Calculated properties

amorphous phase of In-Ga-Zn-O with 5:1:6 cation stoichiometry, O atom (bonded to 4 In; 3.86 Å from the defect) at interstitial H (charge -1; as a hydroxyl; nearest metals Zn at 2.4 Å, Zn at 2.5 Å, In at 2.7 Å, Zn at 2.9 Å and Zn at 3.3 Å) by LAK on r²SCAN geometries (remark: such values missed their lab check; a learned potential made the glass; it may ionize in a larger cell; metals trap two of the electrons, and in HSE06 such forms are almost never as stable as charge +1) -> quadrupole coupling C_Q of ¹⁷O 2.75 MHz
amorphous phase of In-Ga-Zn-O with 1:3:6 cation stoichiometry, O atom (bonded to 1 In, 1 Ga and 2 Zn; 2.59 Å from the defect) at an O vacancy holding one H (charge -1; as H on metal; the missing O was bonded to 1 Ga and 3 Zn; nearest metals Ga at 1.7 Å, Zn at 2.0 Å, Zn at 2.7 Å, Zn at 3.1 Å and Zn at 3.2 Å) by HSE06 on r²SCAN geometries (remark: such values missed their lab check; a learned potential made the glass; it may ionize in a larger cell; metals trap two of the electrons, and in HSE06 such forms are almost never as stable as charge +1; the sign means little, as η is near 1) -> quadrupole coupling C_Q of ¹⁷O -2.99 MHz
amorphous phase of In-Ga-Zn-O with 3:1:2 cation stoichiometry, O atom (bonded to 3 In; 3.55 Å from the defect) at an O vacancy (charge 0; the missing O was bonded to 2 In and 1 Ga; nearest metals In at 1.7 Å, In at 2.3 Å, Ga at 2.4 Å, Ga at 3.1 Å and Zn at 3.5 Å) by LAK on r²SCAN geometries (remark: such values missed their lab check; a learned potential made the glass; it may ionize in a larger cell) -> quadrupole coupling C_Q of ¹⁷O 5.50 MHz
InGaZnO4 with an amorphous structure, O atom (bonded to 1 In, 1 Ga and 2 Zn; 3.08 Å from the defect) at an O vacancy (charge +2; the missing O was bonded to 2 In and 2 Zn; nearest metals Zn at 2.0 Å, In at 2.2 Å, In at 2.5 Å, Zn at 2.6 Å and Ga at 3.1 Å) by HSE06 on r²SCAN geometries (remark: such values missed their lab check; a learned potential made the glass; includes a lasting rearrangement of the glass) -> quadrupole coupling C_Q of ¹⁷O 2.85 MHz
amorphous Ga-Zn oxide (Ga:Zn = 5:1), O atom (bonded to 2 Ga and 1 Zn; to 3 Ga without the defect; 2.82 Å from the defect) at an O vacancy holding one H (charge +1; as H on metal; the missing O was bonded to 2 Ga and 1 Zn; nearest metals Ga at 1.9 Å, Ga at 2.0 Å, Ga at 3.2 Å, Ga at 3.3 Å and Zn at 3.5 Å) by r2SCAN (remark: such values missed their lab check; a learned potential made the glass) -> quadrupole coupling C_Q of ¹⁷O 5.36 MHz, field-gradient asymmetry η 0.07
amorphous phase of In-Ga-Zn-O with 3:1:1 cation stoichiometry, O atom (bonded to 4 In at 2.13 to 2.30 Å), pristine structure from quench run 4 by HSE06 on r²SCAN geometries (remark: such values missed their lab check; a learned potential made the glass) -> quadrupole coupling C_Q of ¹⁷O 2.25 MHz
amorphous phase of In-Ga-Zn-O with 2:1:1 cation stoichiometry, O atom (bonded to 3 In and 1 Ga; 2.61 Å from the defect) at an O vacancy holding one H (charge +1; as H on metal; the missing O was bonded to 2 In, 1 Ga and 1 Zn; nearest metals In at 2.1 Å, Zn at 2.2 Å, In at 2.2 Å, Ga at 2.5 Å and Zn at 3.0 Å) by LAK on r²SCAN geometries (remark: such values missed their lab check; a learned potential made the glass; the sign means little, as η is near 1) -> quadrupole coupling C_Q of ¹⁷O -1.04 MHz
amorphous In-Ga-Zn oxide (In:Ga:Zn = 4:1:1), O atom (bonded to 4 In; 2.83 Å from the defect) at an O vacancy holding one H (charge +1; as H on metal; the missing O was bonded to 4 In; nearest metals In at 2.0 Å, In at 2.1 Å, In at 2.2 Å, In at 2.8 Å and In at 3.7 Å) by r2SCAN (remark: such values missed their lab check; a learned potential made the glass) -> quadrupole coupling C_Q of ¹⁷O 1.43 MHz, field-gradient asymmetry η 0.65
amorphous phase of In-Ga-Zn-O with 1:1:2 cation stoichiometry, O atom (bonded to 1 In and 3 Zn; 3.20 Å from the defect) at interstitial H (charge -1; as a hydroxyl; nearest metals Zn at 2.5 Å, Zn at 2.6 Å, Ga at 2.9 Å, In at 3.4 Å and Ga at 3.5 Å) by r2SCAN (remark: such values missed their lab check; a learned potential made the glass; metals trap two of the electrons, and in HSE06 such forms are almost never as stable as charge +1) -> quadrupole coupling C_Q of ¹⁷O -2.74 MHz, field-gradient asymmetry η 0.72
amorphous oxide of In and Ga in the atomic ratio 1:5, O atom (bonded to 1 In and 2 Ga; 2.27 Å from the defect) at interstitial H (charge +1; as a hydroxyl; nearest metals Ga at 2.5 Å, Ga at 2.5 Å, Ga at 2.7 Å, Ga at 2.8 Å and Ga at 3.1 Å) by LAK on r²SCAN geometries (remark: such values missed their lab check; a learned potential made the glass) -> quadrupole coupling C_Q of ¹⁷O 4.36 MHz
amorphous oxide of In and Ga in the atomic ratio 2:1, O atom (bonded to 1 In and 2 Ga; to 2 In and 2 Ga without the defect; 3.82 Å from the defect) at an O vacancy holding two H (charge +2; as one H on metal and a hydroxyl; the missing O was bonded to 4 In; nearest metals In at 2.1 Å, In at 2.2 Å, In at 2.3 Å, In at 2.6 Å and In at 3.6 Å) by HSE06 on r²SCAN geometries (remark: such values missed their lab check; a learned potential made the glass) -> quadrupole coupling C_Q of ¹⁷O 5.01 MHz
amorphous oxide of Ga and Zn in the atomic ratio 1:2, O atom (bonded to 4 Zn; 3.59 Å from the defect) at interstitial H (charge +1; as a hydroxyl; nearest metals Zn at 2.5 Å, Zn at 2.5 Å, Zn at 2.7 Å, Zn at 2.9 Å and Zn at 3.2 Å) by r2SCAN (remark: such values missed their lab check; a learned potential made the glass; includes a lasting rearrangement of the glass; the sign means little, as η is near 1) -> quadrupole coupling C_Q of ¹⁷O -1.60 MHz, field-gradient asymmetry η 0.96
amorphous In-Ga oxide (In:Ga = 3:1), O atom (bonded to 4 In; 3.26 Å from the defect) at an O vacancy (charge 0; the missing O was bonded to 3 In; nearest metals In at 1.7 Å, In at 2.0 Å, In at 2.1 Å, In at 3.7 Å and In at 3.7 Å) by HSE06 on r²SCAN geometries (remark: such values missed their lab check; a learned potential made the glass; the structure isn't a minimum in HSE06; it may ionize in a larger cell) -> quadrupole coupling C_Q of ¹⁷O 1.97 MHz
amorphous In-Ga-Zn oxide (In:Ga:Zn = 2:2:1), O atom (bonded to 1 In and 2 Ga at 1.88 to 2.11 Å), defect-free, quenched sample 7 by r²SCAN with semicore states (remark: such values missed their lab check; a learned potential made the glass) -> quadrupole coupling C_Q of ¹⁷O 4.57 MHz
amorphous phase of In-Ga-Zn-O with 4:2:3 cation stoichiometry, O atom (of a hydroxyl; neighbours In at 2.14 Å (which has 5 O), In at 2.22 Å (6 O); H at 0.974 Å; 0.97 Å from the defect) at interstitial H (charge -1; as a hydroxyl; nearest metals In at 2.6 Å, In at 2.7 Å, In at 3.0 Å, Zn at 3.0 Å and In at 3.2 Å) by HSE06 on r²SCAN geometries (remark: such values missed their lab check; a learned potential made the glass; metals trap two of the electrons, and in HSE06 such forms are almost never as stable as charge +1) -> quadrupole coupling C_Q of ¹⁷O -5.89 MHz, field-gradient asymmetry η 0.44
amorphous phase of In-Ga-Zn-O with 5:1:3 cation stoichiometry, O atom (bonded to 1 In, 1 Ga and 1 Zn; 3.21 Å from the defect) at an O vacancy (charge 0; the missing O was bonded to 2 In, 1 Ga and 1 Zn; nearest metals Ga at 1.8 Å, In at 2.1 Å, In at 2.1 Å, Zn at 2.5 Å and Ga at 3.5 Å) by r2SCAN (remark: such values missed their lab check; a learned potential made the glass) -> quadrupole coupling C_Q of ¹⁷O 5.14 MHz, field-gradient asymmetry η 0.16
amorphous phase of In-Ga-Zn-O with 2:1:3 cation stoichiometry, O atom (bonded to 1 In, 1 Ga and 2 Zn; 3.90 Å from the defect) at interstitial H (charge -1; as a hydroxyl; nearest metals In at 2.5 Å, Zn at 2.7 Å, In at 2.8 Å, In at 2.8 Å and In at 3.1 Å) by LAK on r²SCAN geometries (remark: such values missed their lab check; a learned potential made the glass; it may ionize in a larger cell; metals trap two of the electrons, and in HSE06 such forms are almost never as stable as charge +1; includes a lasting rearrangement of the glass) -> quadrupole coupling C_Q of ¹⁷O 4.24 MHz
amorphous In-Zn oxide (In:Zn = 1:1), O atom (bonded to 4 In at 2.15 to 2.27 Å), defect-free, quenched sample 2 by HSE06 on r²SCAN geometries (remark: such values missed their lab check; a learned potential made the glass) -> quadrupole coupling C_Q of ¹⁷O 3.06 MHz
In2O3 with an amorphous structure, O atom (bonded to 3 In; 3.62 Å from the defect) at an O vacancy holding one H (charge -1; as H on metal; the missing O was bonded to 3 In; nearest metals In at 1.8 Å, In at 1.9 Å, In at 2.2 Å, In at 3.5 Å and In at 3.5 Å) by r2SCAN (remark: such values missed their lab check; a learned potential made the glass; it may ionize in a larger cell; metals trap two of the electrons, and in HSE06 such forms are almost never as stable as charge +1; the sign means little, as η is near 1) -> quadrupole coupling C_Q of ¹⁷O 4.10 MHz, field-gradient asymmetry η 0.97
amorphous phase of In-Ga-Zn-O with 1:3:2 cation stoichiometry, O atom (bonded to 2 In, 1 Ga and 1 Zn; 2.58 Å from the defect) at an O vacancy (charge 0; the missing O was bonded to 3 In and 1 Ga; nearest metals Ga at 1.7 Å, In at 2.2 Å, In at 2.5 Å, In at 2.6 Å and Zn at 3.1 Å) by r2SCAN (remark: such values missed their lab check; a learned potential made the glass) -> quadrupole coupling C_Q of ¹⁷O 3.51 MHz, field-gradient asymmetry η 0.72
amorphous In-Ga-Zn oxide (In:Ga:Zn = 3:2:1), O atom (bonded to 1 In, 1 Ga and 1 Zn at 1.84 to 2.00 Å), defect-free, quenched sample 1 by LAK on r²SCAN geometries (remark: such values missed their lab check; a learned potential made the glass) -> quadrupole coupling C_Q of ¹⁷O 5.05 MHz
amorphous phase of In-Ga-Zn-O with 2:1:2 cation stoichiometry, O atom (bonded to 2 In, 1 Ga and 1 Zn; 3.31 Å from the defect) at an O vacancy (charge 0; the missing O was bonded to 1 In and 2 Ga; nearest metals Ga at 1.6 Å, Ga at 1.6 Å, In at 2.7 Å, Ga at 3.2 Å and Zn at 3.3 Å) by r2SCAN (remark: such values missed their lab check; a learned potential made the glass) -> quadrupole coupling C_Q of ¹⁷O -2.88 MHz, field-gradient asymmetry η 0.38
amorphous In-Ga-Zn oxide (In:Ga:Zn = 2:3:1), O atom (bonded to 2 Ga and 1 Zn at 1.84 to 1.98 Å), defect-free, quenched sample 2 by HSE06 on r²SCAN geometries (remark: such values missed their lab check; a learned potential made the glass) -> quadrupole coupling C_Q of ¹⁷O 6.17 MHz
amorphous In-Ga oxide (In:Ga = 1:1), O atom (bonded to 4 In; 3.67 Å from the defect) at interstitial H (charge +1; as a hydroxyl; nearest metals In at 2.7 Å, In at 2.7 Å, In at 2.9 Å, Ga at 2.9 Å and In at 3.0 Å) by HSE06 on r²SCAN geometries (remark: such values missed their lab check; a learned potential made the glass) -> quadrupole coupling C_Q of ¹⁷O -1.94 MHz